* LiCs2SbI5Br (Pm, monoclinic): PET-OMat-S (machine-learned potential) enthalpy of formation -1.14 eV atom⁻¹
* LiAlO2 (P41212), neutral Al vacancy, 32-atom cell: PBEsol average outward breathing displacement of the defect's nearest neighbours 0.177 Å, largest displacement of a host atom 0.314 Å